HSE06 gives Ti on Ga's site next to Zn on Ga's site in β-Ga2O3 in C2/m (in its lowest form at each charge) (remark: its two charges lie on unlike sites or axes; not checked against measurements) an ε(0/+) − Ev of 0.62 eV, a pressure coefficient of the (+1/0) transition level relative to the valence band maximum of -3 meV/GPa and a pressure derivative of the (+1/0) level depth below the conduction-band minimum of 49 meV/GPa.

r2SCAN with HSE06 band edges predicts that platinum replacing tantalum (Pt_Ta) in Aurivillius-phase strontium bismuth tantalum oxide in Cmc21 (remark: spin-orbit coupling matters here, and is left out; less sure for a partly filled d or f shell; a charge may not be stable; the host's gap is unsure) has an ε(0/+) − Ev of 1.04 eV, an Ec − ε(0/+) of 2.73 eV, an ε(-/0) − Ev of 1.22 eV and an Ec − ε(-/0) of 2.55 eV.

HSE06 gives Ni_Mo–H_ad complex in free-standing monolayer 2H-MoS2 (remark: such values missed their lab check) an ε(2-/-) − Ev of 2.56 eV, an Ec − ε(2-/-) of -0.34 eV and an ε(-1/-2) vs. vacuum of -3.82 eV.

HSE06 predicts that the carbon-tantalum pair (C_O–Ta_Hf) in monoclinic hafnium(IV) oxide (most stable geometry for each charge state) (remark: not checked against measurements) has an ε(2-/-) − Ev of 5.53 eV, a pressure coefficient of the (-1/-2) transition level relative to the valence band maximum of 21 meV/GPa and a pressure derivative of the (-1/-2) level depth below the conduction-band minimum of -21 meV/GPa.

DD-RSH-CAM gives interstitial W in cubic La2O3 in Ia-3 (remark: a lower state may be missing; spin-orbit coupling matters here, and is left out; less sure for a partly filled d or f shell; r2SCAN misplaces the host's 4f levels; a charge may not be stable; the host's gap may be too wide; this method missed its lab check) an ε(+/2+) − Ev of 4.58 eV and an Ec − ε(+/2+) of 1.64 eV.

r2SCAN+rVV10 on r2SCAN geometries predicts that an additional rhodium atom in the amorphous ZrSiO4 matrix (ensemble mean over amorphous models, lowest-energy site in each) (remark: not checked against measurements; a learned potential made the glass) has an ε(2+/3+) − Ev of 1.16 eV, an ε(+/2+) − Ev of 1.67 eV, an ε(0/+) − Ev of 2.85 eV and an ε(-/0) − Ev of 3.22 eV.

HSEsol gives B on Si's site next to F on O's site in HfSiO4 in I41/amd (in its lowest form at each charge) (remark: the pair may not be bound; not checked against measurements) an ε(2-/0) − Ev of 6.54 eV, a pressure coefficient of the (0/-2) transition level relative to the valence band maximum of 13 meV/GPa and a pressure derivative of the (0/-2) level depth below the conduction-band minimum of 9 meV/GPa.

rev-vdW-DF2 gives single Sn adatom on a freestanding 1T-PtSe2 monolayer (remark: such values missed their lab check) an ε(-/0) − Ev of 1.46 eV, an Ec − ε(-/0) of -0.16 eV and an ε(0/-1) vs. vacuum of -4.40 eV.

G0W0@r2SCAN + r2SCAN relaxation energies gives cerium replacing indium (Ce_In) in Al7 In1 N8 in Cm (atomically ordered alloy) (remark: less sure for a partly filled d or f shell; the host's gap may be too narrow; a doubtful quasiparticle; not converged with the cell's size; not checked against measurements) an ε(0/+) − Ev of 2.95 eV.

DD-RSH-CAM predicts that sodium replacing gallium (Na_Ga) in Al1 As8 Ga7 in F-43m (ordered alloy, 24g site, 4 As neighbours at a mean 2.46 Å) (remark: a lower state may be missing; spin-orbit coupling matters here, and is left out; may be too deep) has an ε(-/0) − Ev of 0.37 eV and an Ec − ε(-/0) of 1.34 eV.

r2SCAN gives strontium replacing zirconium (Sr_Zr) in monoclinic zirconium(IV) oxide (spin state with total moment 0 μB for defect charge 0 and 1 μB for defect charge -1, metastable form of the defect at charge -1) (remark: one charge is never the lowest (negative U); this method missed its lab check) an ε(-/0) − Ev of 0.74 eV and an Ec − ε(-/0) of 3.41 eV.

G0W0@r2SCAN + r2SCAN relaxation energies predicts that interstitial N in InAl3As4 in P-43m (an ordered alloy) (remark: a lower state may be missing; not converged with the cell's size; not checked against measurements) has an ε(0/+) − Ev of 0.35 eV and an ε(-/0) − Ev of 1.04 eV.

r2SCAN with HSE06 band edges predicts that the silicon interstitial (Si_i) in rhombohedral lanthanum aluminium oxide (remark: r2SCAN misplaces the host's 4f levels; a lower state may be missing; a charge may not be stable; the host's gap may be too narrow) has an ε(2+/3+) − Ev of 3.35 eV and an Ec − ε(2+/3+) of 1.97 eV.

r2SCAN with HSE06 band edges gives the molybdenum interstitial (Mo_i) in Al7 B1 N8 in Cm (atomically ordered alloy) (remark: a lower state may be missing; less sure for a partly filled d or f shell; a charge may not be stable; the carriers may be the host's own; the host's gap may be too narrow) an ε(3-/2-) − Ev of 5.06 eV and an Ec − ε(3-/2-) of 0.03 eV.

DD-RSH-CAM gives molybdenum replacing germanium (Mo_Ge) in Ge4 S3 Se1 in P-1 (ordered alloy, Wyckoff position 2i, coordinated by 3 S at an average distance of 2.44 Å) (remark: less sure for a partly filled d or f shell) an ε(0/+) − Ev of 0.83 eV and an Ec − ε(0/+) of 0.74 eV.

DD-r2SCAN predicts that manganese replacing silicon (Mn_Si) in sinoite (disilicon dinitride oxide) (total spin moment of 3 μB in the 0 charge state and 4 μB in the -1 charge state) has an ε(-/0) − Ev of 2.57 eV and an Ec − ε(-/0) of 5.48 eV.